First-principles data

low-density a-InGaZnO4 model with ρ = 5.53 g·cm⁻³, 24 In atoms, defect-free, melt-quenched sample 8; LAK on r2SCAN geometries (remark: such values missed their lab check, which had only other elements; a learned potential made the glass); ¹¹⁵In C_Q magnitude averaged over all sites: 206 MHz; mean absolute ¹¹⁵In C_Q of the 13 InO5 sites: 227 MHz; mean absolute ¹¹⁵In C_Q of the 10 InO6 sites: 186 MHz